Simulation summary

## ZnInGaO4 (space group R3m), Co on Ga's site, ordered model, neutral, 2 unpaired electrons, 1e20 defects/cm³, 300 K, relaxation-time approximation
r2SCAN + T-matrix and Boltzmann transport results
remark: this method missed its lab check; leaves out scattering by the defect's spin or reorientation; the real, disordered material conducts heat much less well
cutoff phonon mean free path for 50% accumulation of κ_lat: 160 nm

## MgO, Re atom occupying a Mg lattice site (Re(Mg)), charge state -1, free-carrier scattering neglected
HSE06 (partly with r2SCAN force constants) + T-matrix and Boltzmann transport results
remark: the same calculation in r2SCAN missed its lab check on dopants that give free carriers; the defect's scattering is probably a little low
lattice heat conductivity for 1 × 10¹⁷ defects per cubic centimetre at 300 K: 54.8 W m⁻¹ K⁻¹
kL (300 K, defect conc. 1e18 cm⁻³): 54.2 W m⁻¹ K⁻¹
lattice thermal conductivity at 300 K for a defect concentration of 1 × 10¹⁹ cm⁻³: 49.9 W m⁻¹ K⁻¹
κph (T = 300 K, N_def = 1 × 10²⁰ cm⁻³): 33.5 W m⁻¹ K⁻¹
lattice part of the thermal conductivity at 300 K with 1 × 10²¹ defects per cm³: 12.1 W m⁻¹ K⁻¹

## detachment of the dmap ligand from Al(C2H5)(dmap)* on Ni2Al3(10-11) (Al-terminated), dmap: 1-dimethylamino-2-propoxide
rev-vdW-DF2 results
remark: this method missed its lab check; DFT didn't follow the whole path
energy barrier for the surface reaction from the adsorbed initial state: 0.80 eV

## reactant complex of the gas-phase reaction Ru(cyclo[CHCHCHCHN])(EtCp) + Si(NH2)4 → Ru(cyclo[CHCHCHCHN])(NH2) + Si(NH2)3(cyclo[C(CH2CH3)CHCHCHCH]), singlet; second reactant: a molecular model of an amino group; surface modeled: silicon nitride
ωB97X-D3(BJ) results
Si–C distance (bond formed in the reaction): 5.44 angstrom
silicon-carbon bond order from Mayer analysis for the bond that the reaction forms: 0.00

## amorphous InGaZnO_x (In/Ga/Zn molar ratio 2/1/3), O atom (bonded to 1 In, 1 Ga and 2 Zn at 1.85 to 2.33 Å), quenched structure 4, no defects
HSE06 on r2SCAN geometries results
remark: such values missed their lab check; a learned potential made the glass
nuclear quadrupole coupling constant C_Q of ¹⁷O: 2.35 MHz

## clean wurtzite ZnO(10-10), ordered monolayer of the phosphonic acid C10H6F17O3P (R-PO(OH)2 → RPO3H* + H*, R = 1H,1H,2H,2H-perfluorodecyl, H* on a surface anion), surface density 1.99 molecules per nm², 1 in each cell
optB88-vdW on rev-vdW-DF2 geometries results
remark: this kind of calculation missed its lab check; such changes were mostly too negative
coating-induced vacuum level shift without band bending: 0.47 eV

## amorphous GaZnO_x (Ga/Zn = 1/2), Zn atom (bonded to 4 O; 2.40 Å from the defect) at interstitial H (charge +1; as a hydroxyl; nearest metals Zn at 2.3 Å, Zn at 2.4 Å, Ga at 2.5 Å, Zn at 2.8 Å and Zn at 3.0 Å)
r2SCAN meta-GGA results
remark: such values missed their lab check; a learned potential made the glass; the sign means little, as η is near 1
⁶⁷Zn quadrupole coupling constant (C_Q): -14.0 MHz
asymmetry parameter η of the electric field gradient tensor: 0.97

## SiH3SiH* → SiH3* + SiH* on the Mo/Si-terminated tetragonal MoSi2(110) surface
RPBE//rev-vdW-DF2 results
energy barrier for the surface reaction from the adsorbed initial state: 0.60 eV